DFT results

formula; symmetry; theory; result
NaAlSnSe4; I-4; PET-OMat-S (machine-learned potential); "C44 13.50 GPa; Poisson's ratio ν_H in the Hill approximation 0.277; polycrystalline longitudinal sound velocity 2.860 km/s; S-wave velocity of the polycrystalline material 1.588 km/s; Debye temperature from elastic wave velocities 167.7 K"
InNbO4; I-4m2; AM05; ΔE_f -2.26 eV atom⁻¹